According to SG4, Sr2SH2 (space group P-3m1) (+6.75% shear strain between [1-100] and [0001]) has an onset of the high-absorption region (α ≥ 10/μm) of 3.083 eV, a reflectivity at 589 nm of 15.84 %, a refractive index at 589 nm of 2.322, an imaginary refractive index (589 nm) of 0.000, a refractive index at 193 nm of 2.057 and an imaginary refractive index (193 nm) of 1.433.
At the HSE06 hybrid DFT level, Mg4ZnHgAs4 (space group P3m1) (-4.5% uniaxial strain along [0001], other dimensions held) shows an onset of the high-absorption region (α ≥ 10/μm) of 2.021 eV, a reflectivity at 589 nm of 38.00 %, a refractive index at 589 nm of 4.123, an imaginary refractive index (589 nm) of 0.594, a refractive index at 193 nm of 1.379 and an imaginary refractive index (193 nm) of 2.674.
At the TASK level, lead aluminum hafnium oxide (PbAl2HfO6) (space group #38) shows an onset of the high-absorption region (α ≥ 10/μm) of 5.783 eV, a reflectivity at 589 nm of 10.89 %, a refractive index at 589 nm of 1.985, an imaginary refractive index (589 nm) of 0.000, a refractive index at 193 nm of 2.431 and an imaginary refractive index (193 nm) of 0.716.
At the HSE06 hybrid DFT level, germanium(II) sulfide (space group #129) shows an onset of the high-absorption region (α ≥ 10/μm) of 1.528 eV, a reflectivity at 589 nm of 50.57 %, a refractive index at 589 nm of 5.421, an imaginary refractive index (589 nm) of 1.623, a refractive index at 193 nm of 1.157 and an imaginary refractive index (193 nm) of 2.111. In experiments on GeS (Pnma), the refractive index is 3.48 (at 589 nm).
According to DFT (PBEsol), B3 magnesium selenide (-3% biaxial strain in the (001) plane) has an onset of the high-absorption region (α ≥ 10/μm) of 3.872 eV, a reflectivity at 589 nm of 17.66 %, a refractive index at 589 nm of 2.450, an imaginary refractive index (589 nm) of 0.000, a refractive index at 193 nm of 2.411 and an imaginary refractive index (193 nm) of 1.598. In experiments on unstrained MgSe (rock salt, Fm-3m), the refractive index is 2.44 (at 589 nm).
According to HSE06 hybrid DFT, MgSb4O8 (space group P-1) has an onset of the high-absorption region (α ≥ 10/μm) of 3.304 eV, a reflectivity at 589 nm of 15.66 %, a refractive index at 589 nm of 2.310, an imaginary refractive index (589 nm) of 0.000, a refractive index at 193 nm of 2.361 and an imaginary refractive index (193 nm) of 1.198.
According to DD-r2SCANH, cubic perovskite potassium cadmium trifluoride (on the lattice of RbCdF3) has an onset of the high-absorption region (α ≥ 10/μm) of 10.06 eV, a reflectivity at 589 nm of 2.293 %, a refractive index at 589 nm of 1.357, an imaginary refractive index (589 nm) of 0.000, a refractive index at 193 nm of 1.407 and an imaginary refractive index (193 nm) of 0.000. Measurements on unstrained KCdF3 (Pnma) find a refractive index of 1.46 (at 589 nm).
At the r2SCAN meta-GGA level, titanium zirconium oxide (TiZrO4) (space group #12) (+3% uniaxial strain along [001], other dimensions held) shows an onset of the high-absorption region (α ≥ 10/μm) of 3.804 eV, a reflectivity at 589 nm of 15.43 %, a refractive index at 589 nm of 2.294, an imaginary refractive index (589 nm) of 0.000, a refractive index at 193 nm of 2.182 and an imaginary refractive index (193 nm) of 1.201. In experiments on TiZrO4 (Pbcn), the refractive index is 2.2 (film, at 500 nm).